{"compound": "Be3CdSe2Te2", "space_group": "Fmm2, orthorhombic", "method": "PBEsol+D3(BJ)", "remark": "doubtful: it includes the strain energy of another functional's geometry", "energy of mixing from Be2SeTe and Cd2SeTe in the P-4m2 structure [meV/atom]": 36.74}